When Mg2ScSbN4 (space group Pmn21, No. 31) is calculated with HSE, the ρ_calc is 4.138 g cm⁻³, the avg. NN distance r_NN is 2.025 Å, the a is 6.907 Å, the b-axis lattice constant is 5.910 Å, the c is 5.335 Å and the average Sc-site bond length (4 nearest neighbors) is 2.103 Å.

When Cs2MgPb (space group Cmcm) is calculated with MACE-MPA-0 (machine-learned potential), the bulk modulus K is 12 GPa.

We ran r²SCAN on Ni3Sn-type Ti3In ((0001)-plane biaxial strain: +1%) and found that its relative change in the (0001) interplanar spacing is -0.597 %.

When Rb2CaSnTe4 (space group I-42m, No. 121) is calculated with PET-OMAD-S+D3(BJ) (machine-learned potential), the VRH shear modulus G is 12.78 GPa, the VRH-averaged elastic modulus E is 32.71 GPa, the C11 is 46.60 GPa, the C12 is 14.68 GPa, the C13 is 12.30 GPa and the C33 is 51.25 GPa.

We ran GGA-PBEsol on Mg2Ta2O7 (space group C2/m) and found that its electron effective mass is 1.71 m₀.

We ran GGA-PBEsol on Mn4Pt4Ni (space group I4/mmm, No. 139) (remark: not the ground state) and found that its ρ_calc is 14.33 g cm⁻³, its avg. NN distance r_NN is 2.640 Å, its a is 8.026 Å, its c is 3.810 Å and its average Mn-site bond length (12 nearest neighbors) is 2.696 Å.

We ran rVV10 on TiWS2Se2 (space group P-3m1) (on the lattice of NbWS2Se2) and found that its C33 is 51.37 GPa, its C44 is 7.79 GPa and its VRH Poisson's ratio is 0.280.

We ran r²SCAN on Ta3VMn4Co8 (space group Pm-3m, No. 221) ((111)-plane biaxial strain: +1.5%) and found that its density of states N(E) averaged over approximately E_F ± 0.4 eV is 0.462 states/eV per atom, its spin polarization near E_F is 72.94 % and its maximum local spin moment is 3.590 μ_B.

We ran PBEsol+DMFT on Ti4Ir2Co4NiPtAl4 (space group I-42m, No. 121) (+1% [001] uniaxial strain) and found that its largest paramagnetic-state d-shell local moment at long times is 0.745 μ_B, its largest equal-time local magnetic moment of any d shell is 1.561 μ_B and its effective mass enhancement is 2.128.

When ZrMo2SnTe8 (space group P2/m) (at 4 GPa) is calculated with LDA, the computed band gap is 0.00 eV.

We ran r²SCAN on B-Ta2O5 (space group C2/c) (+2.25% uniaxial strain along [100], other dimensions held) and found that its energy relative to the unstrained structure is 5.581 meV/atom and its uniaxial stress (tension positive) is 6.997 GPa.

When Ta3WSe8 (space group R-3m, No. 166) is calculated with r2SCAN+rVV10, the density of states N(E) averaged over approximately E_F ± 0.4 eV is 0.487 states/eV per atom.

We ran LDA on VHf2SeS5 (space group Cm, No. 8) and found that its magnetic moment is 0.11 Bohr magnetons per atom.

When ordered Ge1.5SnSi0.5N4 (space group Pm, No. 6) is calculated with r²SCAN, the computed band gap is 1.88 eV.

When SrVF6 (space group R-3m, No. 166) (ferromagnetic) is calculated with GGA-PBEsol, the maximum local spin moment is 0.940 μ_B.

When Cu7Tl (space group Fm-3m, No. 225) is calculated with r²SCAN, the formation energy from the elements is 0.17 eV/atom.